First-principles data

We ran DFT-HSE06 on TiIrAg2 (space group P4/mmm, no. 123) (remark: doubtful: it includes the strain energy of another functional's geometry) and found that its formation enthalpy is -0.08 eV per atom.
Measurements on SrSO4 (Pnma) find a formation enthalpy of -1453.1 kJ/mol, or -2.5101 eV/atom (298 K). When SrSO4 (space group I41/amd, no. 141) is calculated with DFT-PBEsol, the formation enthalpy is -2.33 eV per atom.
When TaNbSb2O10 (space group Amm2, no. 38) is calculated with N12 (remark: doubtful: it includes the strain energy of another functional's geometry), the formation enthalpy is -1.96 eV per atom.
When Mg2CdZnSe2S2 (space group Cm) is calculated with vdW-DF3-opt1, the formation enthalpy is -1.05 eV per atom.
We ran PET-MAD-S 1.6 (machine-learned potential) on CsRb2LiF4 (space group Imm2, no. 44) and found that its formation enthalpy is -2.86 eV per atom.
We ran DFT-r2SCAN on Sr3OS2 (space group P-3m1, no. 164) and found that its formation enthalpy is -2.55 eV per atom.
When Y4SbP2Se (space group P2/m) is calculated with MACE-MPA-0 (machine-learned potential), the formation enthalpy is -1.59 eV per atom.
We ran DFT-PBEsol on YAgSe2 (space group C2, no. 5) and found that its formation enthalpy is -1.20 eV per atom.
When Be2Si (space group Fm-3m, no. 225) is calculated with RPA@r2SCAN, the formation enthalpy is 0.24 eV per atom.
When VWNbRu (space group F-43m, no. 216) is calculated with PET-OMAD-S (machine-learned potential), the formation enthalpy is -0.08 eV per atom.
We ran PET-MAD-S 1.6 (machine-learned potential) on La2Ru2GeSi (space group P4mm, no. 99) and found that its formation enthalpy is -0.79 eV per atom.
We ran DFT-r2SCAN on LiAg2Al3O6 (space group C2/m, no. 12) and found that its formation enthalpy is -2.35 eV per atom.
When CuCdAlTe3 (space group Cm, no. 8) is calculated with PET-MAD-S 1.6 (machine-learned potential), the formation enthalpy is -0.47 eV per atom.
Measurements on K2SeO4 (Pnma) find a formation enthalpy of -1110 kJ/mol (298 K). We ran MACE-MPA-0 (machine-learned potential) on K2SeO4 (space group I4/mmm, no. 139) and found that its formation enthalpy is -1.17 eV per atom.
When CaRuCu2 (space group R3m, no. 160) is calculated with DFT-HSE06, the formation enthalpy is 0.23 eV per atom.
In experiments on NiSi2 (Fm-3m), the formation enthalpy is -86.5 kJ/mol (298 K). When NiSi2 (space group Pnnm) is calculated with DFT-r2SCAN, the formation enthalpy is -0.16 eV per atom.